{"compound": "CN on the θ-CuAl2(101) surface terminated by Al and Cu", "method": "rev-vdW-DF2", "minimum adsorbate–surface C–Cu distance [Å]": 1.90, "minimum adsorbate–surface C–Al distance [Å]": 2.31, "minimum adsorbate–surface N–Al distance [Å]": 1.97, "adsorbate C–N bond length [Å]": 1.19}